Simulation summary

r2SCAN+rVV10 gives La4GeSbSe2 [P2/m] an average volume per atom of 30.6 Å³ per atom.
DFT-r2SCAN predicts that YSn2 [Cmcm] has an average volume per atom of 26.4 Å³ per atom.
DFT-r2SCAN predicts that Na3Rh2PuS6 [C2/m, #12] has an average volume per atom of 19.2 Å³ per atom.
r2SCAN+rVV10 predicts that NaSbPo2 [C2/c, #15] has an average volume per atom of 34.1 Å³ per atom.
DFT-r2SCAN predicts that NaEu2O3 [Immm, #71] has an average volume per atom of 15.2 Å³ per atom.
DFT-r2SCAN gives Ca2MgGeN [P4/mmm] an average volume per atom of 19.8 Å³ per atom.
r2SCAN+rVV10 gives C15H13NO3 [P-1, #2] an average volume per atom of 9.0 Å³ per atom.
DFT-r2SCAN predicts that TiTa2Mo5 [I4/mmm, #139] has an average volume per atom of 16.1 Å³ per atom.
DFT-r2SCAN predicts that Li4Al3Ge3O12I sodalite has an average volume per atom of 14.4 Å³ per atom.
DFT-r2SCAN gives NaYIn4S8 [R3m] an average volume per atom of 24.2 Å³ per atom.
r2SCAN+rVV10 gives RbBiBe2Cl8 [R-3, #148] an average volume per atom of 24.6 Å³ per atom.
DFT-r2SCAN predicts that ScCu2Au8 [C2/m, #12] has an average volume per atom of 16.6 Å³ per atom.